r2SCAN gives double perovskite HoO6SbSr2 a m*_DOS (electrons) of 0.42 m₀, a NC (300 K) of 6.8e+18 cm^-3, a ΔE to next CB of 0.23 eV, a hole effective mass of 7.0 m₀, a mdh* of 15 m₀ and an effective density of states in the valence band at 300 K of 1.4e+21 cm^-3.